DFT results

compound, case, theory, remark, BDE(0 K) [eV]
gas-phase dissociation AlBr3(OMe2) → AlBr2(OMe2) + Br, -, CCSD(T)//ωB97X-D3(BJ), not checked against measurements, 4.55
dissociation of AlO(OH) into Al(OH) and O in the gas phase, -, r2SCAN-D4//ωB97X-D3(BJ), not checked against measurements, 4.53
the gas-phase dissociation EtCHO → CH3CH2CO + H, parent molecule: propanal, ωB97M-V//ωB97X-D3(BJ), not checked against measurements, 3.77
gas-phase dissociation Co(NH2)(chd) → Co(NH2) + chd, "chd: 1,3-cyclohexadiene", r2SCAN-D4//ωB97X-D3(BJ), not checked against measurements; a ground state's spin is unsure, 2.27
gas-phase dissociation CH2=C=O → CH2C + O, parent molecule: ketene, CCSD(T)//ωB97X-D3(BJ), not checked against measurements, 7.19
dissociation of ZnHF into ZnF and H in the gas phase, -, ωB97M-V//ωB97X-D3(BJ), not checked against measurements, 3.49
the gas-phase dissociation SiF2Br → SiFBr + F, -, PBE0-D3(BJ)//ωB97X-D3(BJ), not checked against measurements, 4.60
gas-phase dissociation SnMe3 → SnMe2 + CH3, -, ωB97M-V//ωB97X-D3(BJ), not checked against measurements, 1.67
gas-phase dissociation Sn(O)Me → SnO + CH3, -, ωB97M-V//ωB97X-D3(BJ), not checked against measurements, 0.63
gas-phase dissociation Ti(OMe)4 → Ti(OMe)3 + OCH3, -, r2SCAN-D4//ωB97X-D3(BJ), not checked against measurements, 4.05
gas-phase dissociation YH(NHMe)2 → YH(NHMe) + NHMe, -, ωB97M-V//ωB97X-D3(BJ), not checked against measurements, 3.96
dissociation of BH3 into BH2 and H in the gas phase, -, PBE0-D3(BJ)//ωB97X-D3(BJ), not checked against measurements, 4.31
gas-phase dissociation ZnEt2(NMe3) → ZnEt(NMe3) + C2H5, -, PBE0-D3(BJ)//ωB97X-D3(BJ), not checked against measurements, 2.74
dissociation of Si(GeH3)Cl3 into Si(GeH3)Cl2 and Cl in the gas phase, -, CCSD(T)//ωB97X-D3(BJ), not checked against measurements, 4.60
gas-phase dissociation P(tBu) → P + tBu, -, B2GP-PLYP-D3(BJ)//ωB97X-D3(BJ), not checked against measurements, 2.37
the gas-phase dissociation Mo(CO)6 → Mo(CO)5 + CO, -, r2SCAN-D4//ωB97X-D3(BJ), not checked against measurements, 1.75
gas-phase dissociation iPr-amd → (CH3)2CHNC(CH3)N + iPr, "parent molecule: the neutral radical of the N,N'-diisopropylacetamidinato ligand", r2SCAN-D4//ωB97X-D3(BJ), not checked against measurements, 2.83
dissociation of AuCl(N2) into Au(N2) and Cl in the gas phase, -, ωB97M-V//ωB97X-D3(BJ), "not checked against measurements; a ligand is only loosely held, with no true bond", 4.04
reaction SeO2(OH)(g) → SeO2(g) + OH(g), -, ωB97M-V//ωB97X-D3(BJ), not checked against measurements, 1.04
dissociation of SnCl2I2 into SnClI2 and Cl in the gas phase, -, CCSD(T)//ωB97X-D3(BJ), not checked against measurements, 3.46
the gas-phase dissociation Ru(CO)3 → Ru(CO)2 + CO, -, CCSD(T)//ωB97X-D3(BJ), not checked against measurements, 1.57
dissociation of SOF4 into SF4 and O in the gas phase, -, CCSD(T)//ωB97X-D3(BJ), not checked against measurements, 3.69
gas-phase dissociation TaCl4(dmae) → TaCl3(dmae) + Cl, dmae: 2-dimethylaminoethoxo, PBE0-D3(BJ)//ωB97X-D3(BJ), not checked against measurements, 3.92
gas-phase dissociation B(OiPr)2 → B(OiPr) + OiPr, -, CCSD(T)//ωB97X-D3(BJ), not checked against measurements, 3.66
reaction BH(OH)(g) → BH(g) + OH(g), -, r2SCAN-D4//ωB97X-D3(BJ), not checked against measurements, 5.97
reaction Co(CO)(NO)(PH3)(g) → Co(NO)(PH3)(g) + CO(g), -, PBE0-D3(BJ)//ωB97X-D3(BJ), not checked against measurements, 1.64
the gas-phase dissociation ZnCl(NMe2) → ZnCl + NMe2, -, B2GP-PLYP-D3(BJ)//ωB97X-D3(BJ), not checked against measurements, 2.85
the gas-phase dissociation InH3(SMe2) → InH2(SMe2) + H, -, PBE0-D3(BJ)//ωB97X-D3(BJ), not checked against measurements, 3.00
the gas-phase dissociation HfH4 → HfH3 + H, -, r2SCAN-D4//ωB97X-D3(BJ), not checked against measurements, 3.26
reaction Nb(SH)4(g) → Nb(SH)3(g) + SH(g), -, CCSD(T)//ωB97X-D3(BJ), not checked against measurements, 3.49
dissociation of gaseous Zn(O2CH) into Zn and O2CH, -, CCSD(T)//ωB97X-D3(BJ), not checked against measurements, 2.37
the gas-phase dissociation Ir(MeCp)(cod) → Ir(MeCp) + cod, "cod: 1,5-cyclooctadiene", PBE0-D3(BJ)//ωB97X-D3(BJ), not checked against measurements, 5.37